r2SCAN+rVV10 predicts that BaYS₂F in P4/mmm, No. 123 has a bulk modulus B_0 of 69 GPa.